compound; system; functional; remark; result
Si-Si bond cleavage in SiH(SiH3)2-SiH3 (a cluster model of silicon) by OH⁻ in aqueous solution; microsolvated by 3 extra waters, 1 mol/L etchant, associative route; PBE0-D3(BJ)/SMD//B3LYP-D4; "this method missed its lab check; the change with temperature is unreliable"; base-10 logarithm of the per-bond Eyring rate in s⁻¹ at 80 °C and an etchant concentration of 1 mol L⁻¹ 1.2
the reaction SiFI3* → SiI3* + F* on Ni-terminated δ-Ni2Si(100) (axes b < a < c); -; harmonic transition-state theory on r2SCAN+rVV10//rev-vdW-DF2; "the same calculation in rev-vdW-DF2 missed its lab check on barriers; only an estimate, as no saddle converged; further bonds break past the saddle"; "log₁₀ of the forward rate constant k_f (s⁻¹) at 200 °C 8.3; log₁₀ of the forward rate constant k_f (s⁻¹) at 300 °C 9.1; log₁₀ of the forward rate constant k_f (s⁻¹) at 400 °C 9.7; log₁₀(k_−1/s⁻¹), reverse step, per site with θ = 1 for each reacting adsorbate, T = 300 °C 2.3; log10 of the reactive sticking coefficient at 300 °C 0.0"